DFT results

## alpha-quartz silica (P3221, No. 154), defect pair of substitutional fluorine on the oxygen site and substitutional carbon on the silicon site, charge 0, C1 symmetry, atom: the defect's C, with 3 O as neighbours
DFT (r2SCAN) results
on-site IFC along the stiffest principal axis (rest of the lattice fixed): 46.5 eV/Å²
on-site force constant along the intermediate principal axis (all other atoms fixed): 41.3 eV/Å²
on-site force constant along the softest direction (all other atoms fixed): 24.6 eV/Å²

## zircon-type hafnium silicate, defect pair of the hydrogen interstitial and a silicon monovacancy, charge -3, C1 but nearly Cs symmetry, atom: the defect's H, with 1 O as neighbours
DFT (r2SCAN) results
on-site IFC along the stiffest principal axis (rest of the lattice fixed): 41.1 eV/Å²
on-site force constant along the intermediate principal axis (all other atoms fixed): 3.90 eV/Å²
on-site force constant along the softest direction (all other atoms fixed): 0.85 eV/Å²
H − D isotopic difference in harmonic zero-point vibrational energy (ZPVE): 85 meV

## 2H-WS2 (P63/mmc), C on S's site next to interstitial H, 2H polytype, at the measured lattice, charge -1, C3v symmetry, atom: the defect's H, with 1 C as neighbours
DFT (r2SCAN) results
on-site IFC along the stiffest principal axis (rest of the lattice fixed): 33.0 eV/Å²
on-site force constant along the intermediate principal axis (all other atoms fixed): 2.67 eV/Å²
on-site force constant along the softest direction (all other atoms fixed): 2.63 eV/Å²
H − D isotopic difference in harmonic zero-point vibrational energy (ZPVE): 83 meV

## CaF2 (Fm-3m), O on F's site next to interstitial H, charge 0, C3v symmetry, atom: the defect's H, with 1 O and 3 Ca as neighbours
DFT (r2SCAN) results
on-site IFC along the stiffest principal axis (rest of the lattice fixed): 48.8 eV/Å²
on-site force constant along the intermediate principal axis (all other atoms fixed): 2.30 eV/Å²
on-site force constant along the softest direction (all other atoms fixed): 2.28 eV/Å²
H − D isotopic difference in harmonic zero-point vibrational energy (ZPVE): 92 meV

## diamond cubic Si (Fd-3m), Au on Si's site next to interstitial Si, charge -1, C3v symmetry, atom: the defect's Si, with 1 Au and 9 Si as neighbours
DFT (r2SCAN) results
on-site IFC along the stiffest principal axis (rest of the lattice fixed): 15.4 eV/Å²
on-site force constant along the intermediate principal axis (all other atoms fixed): 6.51 eV/Å²
on-site force constant along the softest direction (all other atoms fixed): 6.50 eV/Å²

## monoclinic hafnium oxide, defect pair of the hydrogen interstitial and substitutional aluminum on the hafnium site, charge -2, C1 symmetry, atom: the defect's H, with 3 Hf and 6 O as neighbours
DFT (r2SCAN) results
on-site IFC along the stiffest principal axis (rest of the lattice fixed): 7.17 eV/Å²
on-site force constant along the intermediate principal axis (all other atoms fixed): 6.17 eV/Å²
on-site force constant along the softest direction (all other atoms fixed): 3.13 eV/Å²
H − D isotopic difference in harmonic zero-point vibrational energy (ZPVE): 64 meV

## 4H-silicon carbide, defect pair of the hydrogen interstitial and substitutional phosphorus on the silicon site, 4H polytype, charge 0, Cs symmetry, atom: the defect's H, with 1 P and 2 Si as neighbours
DFT (r2SCAN) results
on-site IFC along the stiffest principal axis (rest of the lattice fixed): 9.03 eV/Å²
on-site force constant along the intermediate principal axis (all other atoms fixed): 7.94 eV/Å²
on-site force constant along the softest direction (all other atoms fixed): 6.83 eV/Å²
H − D isotopic difference in harmonic zero-point vibrational energy (ZPVE): 79 meV

## monoclinic zirconia (P21/c, No. 14), defect pair of the oxygen self-interstitial and substitutional titanium on the zirconium site, charge +2, C1 symmetry, atom: the defect's O, with 2 O, 1 Ti and 1 Zr as neighbours
DFT (r2SCAN) results
on-site IFC along the stiffest principal axis (rest of the lattice fixed): 24.4 eV/Å²
on-site force constant along the intermediate principal axis (all other atoms fixed): 15.5 eV/Å²
on-site force constant along the softest direction (all other atoms fixed): 4.81 eV/Å²

## zinc-blende InP (F-43m), N on P's site next to O on P's site, charge 0, Cs symmetry, atom: the defect's N, with 4 In as neighbours
DFT (r2SCAN) results
on-site IFC along the stiffest principal axis (rest of the lattice fixed): 9.87 eV/Å²
on-site force constant along the intermediate principal axis (all other atoms fixed): 9.68 eV/Å²
on-site force constant along the softest direction (all other atoms fixed): 7.76 eV/Å²

## alpha-gallium nitride, defect pair of the hydrogen interstitial and substitutional tin on the gallium site, charge 0, Cs symmetry, atom: the defect's H, with 1 Sn and 2 Ga as neighbours
DFT (r2SCAN) results
on-site IFC along the stiffest principal axis (rest of the lattice fixed): 10.8 eV/Å²
on-site force constant along the intermediate principal axis (all other atoms fixed): 6.02 eV/Å²
on-site force constant along the softest direction (all other atoms fixed): 4.94 eV/Å²
H − D isotopic difference in harmonic zero-point vibrational energy (ZPVE): 74 meV

## carbon (Fd-3m, No. 227), defect pair of substitutional beryllium and substitutional boron, charge 0, nearly C3v symmetry, atom: the defect's Be, with 3 C and 1 B as neighbours
DFT (r2SCAN) results
on-site IFC along the stiffest principal axis (rest of the lattice fixed): 30.8 eV/Å²
on-site force constant along the intermediate principal axis (all other atoms fixed): 22.0 eV/Å²
on-site force constant along the softest direction (all other atoms fixed): 9.13 eV/Å²

## HZO (Pc, No. 7), defect pair of the hydrogen interstitial and substitutional carbon on the oxygen site, polar orthorhombic phase, Hf and Zr in alternate (001) planes, charge -3, at a 4-fold site of O, C1 symmetry, atom: the defect's H, with 1 Zr, 2 Hf and 5 O as neighbours
DFT (r2SCAN) results
remark: the structure may be metastable in r2SCAN
on-site IFC along the stiffest principal axis (rest of the lattice fixed): 8.37 eV/Å²
on-site force constant along the intermediate principal axis (all other atoms fixed): 5.85 eV/Å²
on-site force constant along the softest direction (all other atoms fixed): 3.91 eV/Å²
H − D isotopic difference in harmonic zero-point vibrational energy (ZPVE): 68 meV

## germanium-I, substitutional silicon, at the measured lattice, charge 0, Td symmetry, atom: the defect's Si, with 4 Ge as neighbours
DFT (r2SCAN) results
on-site IFC along the stiffest principal axis (rest of the lattice fixed): 12.5 eV/Å²
on-site force constant along the intermediate principal axis (all other atoms fixed): 12.5 eV/Å²
on-site force constant along the softest direction (all other atoms fixed): 12.5 eV/Å²

## IGZO (P2/m, No. 10), defect pair of the oxygen self-interstitial and substitutional aluminum on the gallium site, Ga and Zn ordered in rows, charge +2, C1 symmetry, atom: the defect's Al, with 5 O as neighbours
DFT (r2SCAN) results
on-site IFC along the stiffest principal axis (rest of the lattice fixed): 31.2 eV/Å²
on-site force constant along the intermediate principal axis (all other atoms fixed): 22.2 eV/Å²
on-site force constant along the softest direction (all other atoms fixed): 18.8 eV/Å²

## β-silicon nitride (P63/m, No. 176), defect pair of substitutional phosphorus on the silicon site and substitutional carbon on the nitrogen site, charge +1, Cs symmetry, atom: the defect's C, with 1 P and 2 Si as neighbours
DFT (r2SCAN) results
on-site IFC along the stiffest principal axis (rest of the lattice fixed): 36.6 eV/Å²
on-site force constant along the intermediate principal axis (all other atoms fixed): 33.1 eV/Å²
on-site force constant along the softest direction (all other atoms fixed): 8.75 eV/Å²

## β-gallium oxide (C2/m, No. 12), defect pair of the hydrogen interstitial and substitutional carbon on the oxygen site, charge -1, at a 3-fold site of O, Cs symmetry, atom: the defect's H, with 1 C as neighbours
DFT (r2SCAN) results
on-site IFC along the stiffest principal axis (rest of the lattice fixed): 34.8 eV/Å²
on-site force constant along the intermediate principal axis (all other atoms fixed): 2.89 eV/Å²
on-site force constant along the softest direction (all other atoms fixed): 2.67 eV/Å²
H − D isotopic difference in harmonic zero-point vibrational energy (ZPVE): 85 meV

## zinc-blende gallium arsenide, defect pair of the hydrogen interstitial and substitutional nitrogen on the arsenic site, charge +1, C3v symmetry, atom: the defect's N, with 1 H and 3 Ga as neighbours
DFT (r2SCAN) results
on-site IFC along the stiffest principal axis (rest of the lattice fixed): 43.5 eV/Å²
on-site force constant along the intermediate principal axis (all other atoms fixed): 11.1 eV/Å²
on-site force constant along the softest direction (all other atoms fixed): 11.1 eV/Å²

## sapphire (alumina), defect pair of substitutional fluorine on the oxygen site and substitutional carbon on the aluminum site, charge 0, C1 symmetry, atom: the defect's C, with 3 O and 1 Al as neighbours
DFT (r2SCAN) results
on-site IFC along the stiffest principal axis (rest of the lattice fixed): 34.0 eV/Å²
on-site force constant along the intermediate principal axis (all other atoms fixed): 23.5 eV/Å²
on-site force constant along the softest direction (all other atoms fixed): 21.4 eV/Å²

## zinc-blende SiGe (F-43m), interstitial B, an ordered alloy, charge -1, Cs symmetry, atom: the defect's B, with 3 Si and 1 Ge as neighbours
DFT (r2SCAN) results
remark: the defect has a further local mode, which wasn't calculated; may depend on the cell's size and k-points
on-site IFC along the stiffest principal axis (rest of the lattice fixed): 16.3 eV/Å²
on-site force constant along the intermediate principal axis (all other atoms fixed): 14.6 eV/Å²
on-site force constant along the softest direction (all other atoms fixed): 9.37 eV/Å²

## rock-salt magnesium oxide, defect pair of the hydrogen interstitial and substitutional nitrogen on the oxygen site, charge 0, C3v symmetry, atom: the defect's H, with 1 N and 3 Mg as neighbours
DFT (r2SCAN) results
on-site IFC along the stiffest principal axis (rest of the lattice fixed): 41.6 eV/Å²
on-site force constant along the intermediate principal axis (all other atoms fixed): 5.09 eV/Å²
on-site force constant along the softest direction (all other atoms fixed): 5.05 eV/Å²
H − D isotopic difference in harmonic zero-point vibrational energy (ZPVE): 100 meV

## bixbyite indium oxide, defect pair of the hydrogen interstitial and substitutional zinc on the indium site, charge 0, C1 symmetry, atom: the defect's H, with 1 O as neighbours
DFT (r2SCAN) results
on-site IFC along the stiffest principal axis (rest of the lattice fixed): 28.5 eV/Å²
on-site force constant along the intermediate principal axis (all other atoms fixed): 4.63 eV/Å²
on-site force constant along the softest direction (all other atoms fixed): 3.46 eV/Å²
H − D isotopic difference in harmonic zero-point vibrational energy (ZPVE): 86 meV

## CuAu-I ordered InGaAs2 (P-4m2), O on As's site, In and Ga in alternate (001) planes (the real alloy is mostly random), charge +1, Cs symmetry, atom: the defect's O, with 1 Ga and 2 In as neighbours
DFT (r2SCAN) results
on-site IFC along the stiffest principal axis (rest of the lattice fixed): 11.1 eV/Å²
on-site force constant along the intermediate principal axis (all other atoms fixed): 8.36 eV/Å²
on-site force constant along the softest direction (all other atoms fixed): 2.91 eV/Å²

## wurtzite aluminum nitride (P63mc, No. 186), defect pair of the hydrogen interstitial and substitutional boron on the aluminum site, charge -1, Cs symmetry, atom: the defect's B, with 1 H and 3 N as neighbours
DFT (r2SCAN) results
on-site IFC along the stiffest principal axis (rest of the lattice fixed): 29.6 eV/Å²
on-site force constant along the intermediate principal axis (all other atoms fixed): 17.4 eV/Å²
on-site force constant along the softest direction (all other atoms fixed): 17.2 eV/Å²